Computed values

hybrid DFT (HSE06) gives the Mn_Ni defect in Y₂NiN₂ (space group I4/mmm, No. 139) (site fraction 1/5) (remark: doubtful: it includes the strain energy of another functional's geometry) a substitution energy E_sub of 0.38 eV.

DFT-PBEsol gives Sc substituting for Zr in ZrNiAl (space group P-62m) (1 in 9) a substitution energy E_sub of -0.03 eV.